DFT results

Task: estimate the DFT-PBEsol result for a neutral Li interstitial in Li2BaMnV2O8 [P-3] (42-atom cell).
Answer: total magnetization of the cell 14 μB and largest local magnetic moment (spin contribution) 3.952 μB

Q: What does DFT (LDA) give for a (11-20)-oriented surface of AgAl<sub>3</sub>Cu<sub>3</sub> [R3m, No. 160] (d<sub>slab</sub> = 4.1 Å) (remark: doubtful: the cells may differ in a second way, such as a distortion that only some of them made, so their differences needn't come from the stated change)?
A: The N(E) within ~0.2 eV of E<sub>F</sub> is 0.331 states/eV per atom.